Task: estimate the RPBE result for diffusion of the pair of substitutional Cu and a vacancy on Si sites along the Σ11 (113)[1-10] symmetric tilt grain boundary in fluorite CoSi2 (remark: not checked against measurements).
Answer: E_segr vs the same defect in bulk CoSi2 (<0 = bound) -2.63 eV